DFT results

With SevenNet-l3i5 (machine-learned potential), we obtain for HfTaC2 [P-3m1] a formation energy of -0.42 eV atom⁻¹.